Computed values

crystal; space group; system; theory; remark; result
rutile (TiO2); -; Al on the Ti site adjacent to Mg on the Ti site (Al_Ti–Mg_Ti), q = -3; DFT-r2SCAN; -; "Bader charge of O (mean over 2 atoms 1.3 Å from the defect's centre) -1.30 e; Bader charge of O (mean over 2 atoms 2.4 Å from the defect's centre) -1.25 e; Bader charge of O (mean over 2 atoms 2.5 Å from the defect's centre) -1.17 e; Bader charge of Ti (mean over 2 atoms 3.1 Å from the defect's centre) 2.30 e; Bader charge of O (mean over 2 atoms 3.2 Å from the defect's centre) -1.28 e; Bader charge of O (mean over 2 atoms 3.3 Å from the defect's centre) -1.19 e"
bare α-Al2O3(1-102); -; "O atom (bonded to C, and to Al of the surface; accepting an H bond from O) of intact adsorbed acetylacetone (enol), coverage 0.82 per nm²"; r2SCAN on r2SCAN+rVV10 geometries; at best metastable, as a reacted form is lower; "Bader charge of O (ground state) -1.30 e; Bader charge of O (with the core hole, counting its charge) -0.79 e; adsorbate's gain of Bader electrons with the core hole (which overstates the charge transfer) 0.20"
bare h-La2O3(0001); -; "surface O atom (bonded to 3 La, and to C of the adsorbate; 0.4 Å above the adsorbate-free surface's top heavy atom) beside intact adsorbed hexafluoroacetylacetone (enol), at a coverage of 0.83/nm²"; r2SCAN on r2SCAN+rVV10 geometries; a little less sure, as it converged slowly; Bader charge of O (with the core hole, counting its charge) -0.76 e
Hf1 O4 Zr1; Pc, no. 7; La on the Zr site adjacent to Si on the Hf site (La_Zr–Si_Hf), polar orthorhombic phase, Hf and Zr in alternate (001) planes, charge -1, atom: O with 1 Si at 1.65 Å, 1 Zr at 2.19 Å and 1 La at 2.40 Å, 1.7 Å from the defect; DFT-r2SCAN; -; "Bader charge of O (ground state) -1.51 e; change in the Bader charge of O (from the perfect crystal) -0.19 e"
m-ZrO2; -; N on the O site adjacent to Ti on the Zr site (N_O–Ti_Zr), charge state -1, at the O site coordinated by 4 Zr at 2.15–2.27 Å; DFT-r2SCAN; -; Bader charge of O (one atom 4.7 Å from the defect's centre) -1.30 e
ZnO(0001) (wurtzite, hydroxylated, 5.6 bridging OH/nm²); -; "surface O atom (bonded to H and 2 Zn; accepting an H bond from O; 0.2 Å above the adsorbate-free surface's top heavy atom) beside the adsorbed product of the step O-ZnEt* + H2O2 → O-Zn(OEt)* + H2O (earlier: ZnEt2 binds at O-H and loses Et as C2H6), at a coverage of 0.92/nm²"; r2SCAN on r2SCAN+rVV10 geometries; "the slab has an unscreened polarization field; the product may have lower forms"; "Bader charge of O (ground state) -1.27 e; Bader charge of O (with the core hole, counting its charge) -0.82 e"
monoclinic HfO2; P2_1/c, no. 14; Ca on the Hf site adjacent to the Cu interstitial (Ca_Hf–Cu_i), charge -3, atom: O with 2 Hf at 2.05 to 2.06 Å, 1 Cu at 2.07 Å, 1 Ca at 2.28 Å and 1 O at 2.51 Å, 2.1 Å from the defect; DFT-r2SCAN; -; "Bader charge of O (ground state) -1.27 e; change in the Bader charge of O (from the perfect crystal) 0.03 e"
pristine MgO (100) facet; -; "surface O atom (bonded to H and 5 Mg; donating 2 H bonds to O; level with the adsorbate-free surface's top heavy atom) beside reacted hexafluoroacetylacetone (enol) (split into C5HF6O2 (on Mg) and H (on O)), at a coverage of 0.71/nm²"; r2SCAN on r2SCAN+rVV10 geometries; other products may be lower; "Bader charge of O (ground state) -1.56 e; Bader charge of O (with the core hole, counting its charge) -0.96 e"
bixbyite Y2O3; -; Al on the Y site adjacent to Hf on the Y site (Al_Y–Hf_Y), charge -1, on the Y site with 6 O at 2.25 to 2.33 Å and the Y site with 6 O at 2.28 Å, atom: O with 1 Hf at 1.97 Å and 2 Y at 2.20 to 2.29 Å, 2.0 Å from the defect; DFT-r2SCAN; -; "Bader charge of O (ground state) -1.38 e; change in the Bader charge of O (from the perfect crystal) 0.09 e"
α-cristobalite SiO2(101) with 4.9 Q³ silanols/nm²; -; "O atom (in C8H24N4O3Ta; bonded to H and O) of the adsorbed product of the step O-Ta(NMe2)4* + O3 → O-Ta(NMe2)3(NMeCH2-OOOH)* (earlier: Ta(NMe2)5 binds at O-H and loses NMe2 as HNMe2), at a coverage of 0.61/nm²"; r2SCAN on r2SCAN+rVV10 geometries; "the product may have lower forms; less sure, as electrons probably drifted into a level that the hole pulls down"; "Bader charge of O (with the core hole, counting its charge) -0.45 e; adsorbate's gain of Bader electrons with the core hole (which overstates the charge transfer) 0.08"
zinc-blende InP; F-43m; C on P's site next to O on P's site, charge 0, atom: O with 3 In at 2.21 Å, part of the defect; DFT-r2SCAN; -; Bader charge of O (ground state) -1.13 e
bare Si0.5Ge0.5(100) slab with surface dimers buckled in a p(2 × 2) pattern; -; O atom (bonded to O, and to Ge of the surface) of intact adsorbed O3, at a coverage of 0.82/nm²; r2SCAN on r2SCAN+rVV10 geometries; "one random arrangement of the alloy; at best metastable, as a reacted form is lower"; Bader charge of O (ground state) -0.53 e
a-InGaZnO4 (6.9 OH/nm²); -; "surface O atom (bonded to Ga and In, and to Ga of the adsorbate; 0.4 Å below the adsorbate-free surface's top heavy atom; one of 2 alike) beside the adsorbed product of the step O-H* + O-GaEt2* → (O)2GaEt* + C2H6 (earlier: GaEt3 binds at O-H and loses Et as C2H6), at a coverage of 0.86/nm²"; r2SCAN on r2SCAN+rVV10 geometries; "one small patch, and a learned potential made the glass; the surface is metastable, as it has a lower form; the product may have lower forms"; "Bader charge of O (ground state) -1.23 e; Bader charge of O (with the core hole, counting its charge) -0.76 e; range of the initial-state O 1s shifts over the like atoms (highest less lowest) 0.07 eV"
(2×2)-O_fcc/Ir(111) at θ_O = 0.25; -; "O atom (in OS; bonded to S) of reacted SOCl2 (split into ClOS (on Ir and O) and Cl (on Ir)), at a coverage of 0.98/nm²"; r2SCAN on r2SCAN+rVV10 geometries; other products may be lower; "Bader charge of O (ground state) -1.17 e; Bader charge of O (with the core hole, counting its charge) -0.75 e; adsorbate's gain of Bader electrons with the core hole (which overstates the charge transfer) 0.85"
(2×2)-O_fcc/Pt(111) at θ_O = 0.25; -; "surface O atom (bonded to 3 Pt, and to Si of the adsorbate; 0.2 Å above the adsorbate-free surface's top heavy atom) beside reacted SiMe3Cl (split into C3H9Si (on O) and Cl (on Pt)), at a coverage of 0.94/nm²"; r2SCAN on r2SCAN+rVV10 geometries; other products may be lower; "Bader charge of O (ground state) -1.18 e; Bader charge of O (with the core hole, counting its charge) -0.83 e"
sandwich of non-crystalline SiO2 between TiN(001) slabs (oxygen content raised by 1.7 atoms per nm²); -; "O atom (bonded to 2 Si at 1.57 to 1.59 Å with an angle of 154°; 2.5 Å from the defect's centre; 3.4 Å into the amorphous SiO2 from the electrode's outer plane) at interstitial O (1.8 Å into the amorphous SiO2 from the electrode's outer plane) in a stack"; DFT-r2SCAN; one small model of the interface; "Bader charge of O (ground state) -1.69 e; gain of electrons on the atom with a core hole (in the bands within about 1 eV of the Fermi level) 0.00"